ordered Hf$_{0.5}$Zr$_{0.5}$SSe, P$_{Se}$ (site 1 of 4) in a sheet, 1 out of 12
functional: SOGGA
remark: doubtful
workfunction: 6.0 eV

SnZrSe$_{4}$ (space group Pmn2$_{1}$), 2D sheet, 1L nanosheet
functional: DFT (r2SCAN)
remark: doubtful
workfunction: 6.1 eV

Co3AgCu2 (space group P3m1), (11-20) surface, 7.7 Å film
functional: hybrid DFT (HSE06)
remark: doubtful: the run may have ended in a false, metastable or unconverged electronic or spin state
workfunction: 4.2 eV

AuSrSbSe$_{3}$ (space group P2$_{1}$/m), (010) slab, 4.0 Å slab
functional: DFT (r2SCAN)
workfunction: 4.9 eV

Ni$_{4}$Pt$_{5}$ (space group C2/m), (100) slab, 8.0 Å slab
functional: hybrid DFT (HSE06)
workfunction: 4.6 eV

In$_{2}$Ti$_{2}$N (space group R$\bar{3}$m), (10$\bar{1}$1) slab, 10.8 Å slab
functional: r2SCAN+rVV10
workfunction: 3.6 eV

Ru2CoAl2 (space group I4/mmm), (001) surface, 7.0 Å film
functional: DFT (PBEsol)
workfunction: 3.3 eV

AgPtY (space group Cmcm), (010) slab, 14.3 Å slab
functional: rev-vdW-DF2
workfunction: 2.9 eV

La9Ga4 (space group I4/m), (101) surface, 9.3 Å film
functional: r2SCAN+D3(BJ)+SOC
workfunction: 2.5 eV

AlPtSr$_{2}$ (space group R3m), (11$\bar{2}$0) slab, 10.8 Å slab
functional: r2SCAN+SOC
workfunction: 2.9 eV

Mo$_{2}$WSi$_{6}$ (space group Fmmm), (001) slab, 20.3 Å slab
functional: TASK
workfunction: 3.5 eV

NbO, thin (110)-oriented layer, approximately 10 Å thick, with W on the outermost Nb sites
functional: DFT (LDA)
workfunction: 4.4 eV

W3Mo2 (space group R-3m), (0001) surface, 13.6 Å film
functional: DFT (PBEsol)
workfunction: 4.3 eV

AlMo$_{5}$Nb$_{6}$ (space group Immm), (001) slab, 6.8 Å slab
functional: DFT (r2SCAN)
workfunction: 4.9 eV

Ru$_{6}$Nb$_{5}$Ta (space group Immm), (001) slab, 12.6 Å slab
functional: DFT (PBEsol)
workfunction: 4.6 eV

Al$_{2}$Au$_{2}$MgBa (space group P$\bar{3}$m1), (11$\bar{2}$0) slab, 9.0 Å slab
functional: hybrid DFT (HSE06)
workfunction: 3.5 eV

CdPd$_{2}$Ce$_{2}$ (space group P4/mbm), (100) slab, 3.8 Å slab
functional: PBEsol+SOC
workfunction: 2.8 eV

Al$_{2}$Zn$_{3}$Mg$_{2}$, thin (010)-oriented layer, around 10 Å in thickness, indices relative to the ordered structure's axes, outermost Mg exchanged for Ag
functional: HISS
remark: doubtful
workfunction: 4.4 eV

Ag4Al3 (space group R3m), (11-20) surface, 4.4 Å film
functional: DFT (PBEsol)
workfunction: 4.4 eV

Pd2Au3Sn2 (space group C2/m), (010) surface, 8.7 Å film
functional: hybrid DFT (HSE06)
workfunction: 4.6 eV

SnZr$_{4}$C$_{2}$Sb (space group P$\bar{6}$m2), (11$\bar{2}$0) slab, 8.4 Å slab
functional: MS0
workfunction: 3.6 eV

ScFeAl2 (space group P4/mmm), (110) surface, 6.2 Å film
functional: rMS-RPBEl
workfunction: 3.6 eV

NiTaSi (space group R$\bar{3}$m), (10$\bar{1}$1) slab, 9.9 Å slab
functional: hybrid DFT (HSE06)
workfunction: 4.8 eV

Zn$_{2}$AgPd (space group Fm$\bar{3}$m), (110) slab, 4.3 Å slab
functional: rev-vdW-DF2
workfunction: 4.4 eV

Mo$_{2}$V (space group P2$_{1}$/m), (001) slab, 14.9 Å slab
functional: hybrid DFT (HSE06)
workfunction: 4.1 eV

YCaTeSe (space group R3m), (11$\bar{2}$0) slab, 8.4 Å slab
functional: DFT (r2SCAN)
workfunction: 2.7 eV

BiAu$_{2}$Pd$_{2}$, thin (100)-oriented layer, ca. 14 Å thick, in the ordered crystal's own setting
functional: optPBE-vdW
workfunction: 5.0 eV

ordered Hf$_{0.8}$Ti$_{0.2}$N (space group I4/m), (100) slab, 10.6 Å slab
functional: MS1
workfunction: 2.3 eV

AlZnMg$_{3}$ (space group C2/m), (110) slab, 8.4 Å slab
functional: HISS
workfunction: 3.5 eV

Fe$_{3}$Cr$_{3}$GeAs$_{2}$ (space group P$\bar{6}$2m), (10$\bar{1}$0) slab, 5.1 Å slab
functional: DFT (r2SCAN)
remark: doubtful
workfunction: 4.2 eV

Mo$_{2}$WTa$_{2}$S$_{10}$ (space group Cm), 2D sheet, 2-layer-thick film
functional: rVV10
workfunction: 6.0 eV

TaSe4 (space group P4/mcc), (110) surface, 12.5 Å film
functional: hybrid DFT (HSE06)
remark: doubtful
workfunction: 4.0 eV